r2SCAN meta-GGA predicts that a neutral vacancy on the Y sublattice (4-fold site) in IrRuY₄ (space group C2/c) (24-atom cell) has a mean outward shift of the defect site's first shell of neighbours of 0.466 Å and a largest shift of a host atom of 1.831 Å.

r²SCAN+D3(BJ) gives a neutral Br-on-I antisite in AcBr2I (space group Cmcm) (24-atom cell) a mean outward shift of the defect site's first shell of neighbours of -0.017 Å and a largest shift of a host atom of 0.072 Å.

r2SCAN meta-GGA predicts that a neutral Si vacancy (site 5 of 8) in SiGe (space group R3m) (48-atom cell) has a mean outward shift of the defect site's first shell of neighbours of -0.224 Å and a largest shift of a host atom of 0.264 Å.

r2SCAN meta-GGA gives a neutral Y-on-Sn antisite in YAlSn2 (space group P4/mmm) (32-atom cell) a mean outward shift of the defect site's first shell of neighbours of 0.020 Å and a largest shift of a host atom of 0.205 Å.

r2SCAN meta-GGA predicts that a neutral vacancy on the Pt sublattice (next to 2 Fe, 6 Ni and 4 Pt) in FeNi₅Pt₆ (space group Cmmm) (36-atom cell) has a mean outward shift of the defect site's first shell of neighbours of -0.060 Å and a largest shift of a host atom of 0.102 Å.

r2SCAN meta-GGA predicts that a neutral vacancy on the Sc sublattice (next to 7 Al, 1 In and 6 Sc) in Al₅InSc₆ (space group Immm) (24-atom cell) has a mean outward shift of the defect site's first shell of neighbours of -0.146 Å and a largest shift of a host atom of 0.479 Å.

r2SCAN meta-GGA predicts that a neutral In antisite on the Ir site in In₄Ir₂Y₅ (space group Pbam) (44-atom cell) has a mean outward shift of the defect site's first shell of neighbours of 0.146 Å and a largest shift of a host atom of 0.193 Å.

r²SCAN+rVV10 predicts that a neutral Mo vacancy in ZrTaMo2S8 (space group P-6m2) (36-atom cell) has a mean outward shift of the defect site's first shell of neighbours of 0.076 Å and a largest shift of a host atom of 0.344 Å.

r2SCAN meta-GGA predicts that a neutral vacancy on the Ca sublattice in Al₂CaZn₄ (space group I4/mmm) (28-atom cell) has a mean outward shift of the defect site's first shell of neighbours of -0.115 Å and a largest shift of a host atom of 0.176 Å.

r2SCAN meta-GGA predicts that a neutral Pt-on-Ag antisite in PtAgBi6 (space group R-3) (32-atom cell) has a mean outward shift of the defect site's first shell of neighbours of -0.140 Å and a largest shift of a host atom of 0.154 Å.

r2SCAN meta-GGA gives a neutral vacancy on the vanadium sublattice (site 2 of 7) in Pd₃V₁₃ (space group Amm2) (32-atom cell) (remark: doubtful: a label or description may not fit the structure that was computed) a mean outward shift of the defect site's first shell of neighbours of -0.014 Å.

DFT (PBEsol) gives a neutral Bi antisite on the U site in BiTeU (space group P4/nmm) (24-atom cell) a mean outward shift of the defect site's first shell of neighbours of 0.057 Å and a largest shift of a host atom of 0.077 Å.

r2SCAN meta-GGA gives a neutral Cu antisite on the In site in Cu₂InO₄ (space group I4₁/a) (28-atom cell) a mean outward shift of the defect site's first shell of neighbours of -0.006 Å and a largest shift of a host atom of 0.197 Å.

r²SCAN+rVV10 gives a neutral vacancy on the W sublattice (site 2 of 3) in S₇SeSnW₃ (space group P3m1) (36-atom cell) a mean outward shift of the defect site's first shell of neighbours of 0.071 Å and a largest shift of a host atom of 0.324 Å.

r2SCAN meta-GGA gives a neutral vacancy on the Rh sublattice in FeHfInRh (space group F4̄3m) (32-atom cell) a mean outward shift of the defect site's first shell of neighbours of -0.062 Å and a largest shift of a host atom of 0.117 Å.

r2SCAN meta-GGA gives a neutral C-on-N antisite in Hf2Ta2C3N (space group Pmmm) (32-atom cell) a mean outward shift of the defect site's first shell of neighbours of -0.050 Å and a largest shift of a host atom of 0.092 Å.

r2SCAN meta-GGA predicts that a neutral vacancy on the Ag sublattice (site 1 of 3) in Ag₉Bi₂Y (space group C2/m) (36-atom cell) has a mean outward shift of the defect site's first shell of neighbours of -0.052 Å and a largest shift of a host atom of 0.073 Å.

r2SCAN meta-GGA gives a neutral vacancy on the Au sublattice (8-fold site) in Au₄In₂Sb (space group P2₁/m) (28-atom cell) a mean outward shift of the defect site's first shell of neighbours of -0.013 Å and a largest shift of a host atom of 0.285 Å.

r2SCAN meta-GGA predicts that a neutral vacancy on the Hg sublattice in BeHgS₂ (space group R3m) (28-atom cell) has a mean outward shift of the defect site's first shell of neighbours of -0.245 Å and a largest shift of a host atom of 0.361 Å.

r2SCAN meta-GGA gives a neutral Rh antisite on the Au site (4-fold site) in Au₃Ca₂Ga₄Rh (space group P4̄m2) (30-atom cell) a mean outward shift of the defect site's first shell of neighbours of -0.118 Å and a largest shift of a host atom of 0.118 Å.

r2SCAN meta-GGA gives a neutral Pt antisite on the In site in AuInPt₆ (space group P4/mmm) (32-atom cell) a mean outward shift of the defect site's first shell of neighbours of -0.018 Å and a largest shift of a host atom of 0.021 Å.

r2SCAN meta-GGA gives a neutral Ti antisite on the Al site (11-fold site) in Al₅IrTi (space group P4/mmm) (28-atom cell) a mean outward shift of the defect site's first shell of neighbours of -0.003 Å and a largest shift of a host atom of 0.138 Å.

r2SCAN meta-GGA gives a neutral Zr vacancy (site 2 of 3) in Zr5TiN6 (space group C2/m) (36-atom cell) a mean outward shift of the defect site's first shell of neighbours of 0.081 Å and a largest shift of a host atom of 0.143 Å.

r2SCAN meta-GGA predicts that a neutral vacancy on the Mo sublattice in CoMoV₂ (space group Fm3̄m) (32-atom cell) has a mean outward shift of the defect site's first shell of neighbours of -0.109 Å and a largest shift of a host atom of 0.109 Å.

r2SCAN meta-GGA gives a neutral vacancy on the Y sublattice in Ga₂N₄ScY (space group P2/m) (32-atom cell) a mean outward shift of the defect site's first shell of neighbours of 0.028 Å and a largest shift of a host atom of 0.170 Å.

r²SCAN+D3(BJ) gives a neutral vacancy on the S sublattice (site 2 of 5) in Hf₂S₅Se₃Zr₂ (space group P3m1) (36-atom cell) a mean outward shift of the defect site's first shell of neighbours of 0.370 Å and a largest shift of a host atom of 0.386 Å.

r2SCAN meta-GGA predicts that a neutral Cu vacancy (site 4 of 5) in SrMgCu10 (space group Pmmm) (24-atom cell) has a mean outward shift of the defect site's first shell of neighbours of -0.021 Å and a largest shift of a host atom of 0.195 Å.

r2SCAN meta-GGA predicts that a neutral In vacancy (site 4 of 6) in In6P5Sb (space group P3m1) (36-atom cell) has a mean outward shift of the defect site's first shell of neighbours of -0.065 Å and a largest shift of a host atom of 0.096 Å.

r2SCAN meta-GGA predicts that a neutral vacancy on the Cl sublattice in Cl₆Fr₂Ni (space group Fm3̄m) (36-atom cell) has a mean outward shift of the defect site's first shell of neighbours of 0.183 Å and a largest shift of a host atom of 0.264 Å.

r2SCAN meta-GGA predicts that a neutral vacancy on the Cu sublattice (site 5 of 6) in Cu₃Pt₂ (space group Pm) (30-atom cell) has a mean outward shift of the defect site's first shell of neighbours of -0.025 Å and a largest shift of a host atom of 0.044 Å.

r2SCAN meta-GGA predicts that a neutral vacancy on the Se sublattice (site 3 of 3) in Pb₃SSe₃Sn (space group Pmm2) (32-atom cell) has a mean outward shift of the defect site's first shell of neighbours of -0.136 Å and a largest shift of a host atom of 0.554 Å.

r2SCAN meta-GGA gives a neutral vacancy on the Ga sublattice (site 4 of 5) in Ag₃Ga₉Sr (space group P1̄) (26-atom cell) (remark: doubtful: a label or description may not fit the structure that was computed) a mean outward shift of the defect site's first shell of neighbours of -0.271 Å and a largest shift of a host atom of 2.647 Å.